[r2SCAN+rVV10] monolayer SnTe in the SnS structure, at +4% biaxial strain, uniform polarization reversal at fixed lattice, at the transition state (remark: not checked against measurements): shortest Sn-Te bond distance (Sn coordination number 5) = 2.88 angstrom, longest Sn–Te bond length (5-fold coordinated Sn) = 3.68 angstrom